Computed values

| Formula | Space group | System | Method | Remark | Formation enthalpy [eV per atom] |
|---|---|---|---|---|---|
| titanium niobium tantalum carbide (TiNb$_{2}$TaC$_{4}$) | P2/m | - | r²SCAN | - | -0.83 |
| Nb2V2Pt | Pm | Pm order with 55% unlike pairs | LDA | doubtful: it includes the strain energy of another functional's geometry | -0.16 |